DFT results

Within r2SCAN meta-GGA, Ca₄BiO₄ [I4/mmm] is found to have a Bi EFG V_zz of 53.46 10²¹ V/m², an EFG asymmetry parameter η at Bi of 0.00 and a highest Bi-209 NQR transition frequency of 90.9 MHz.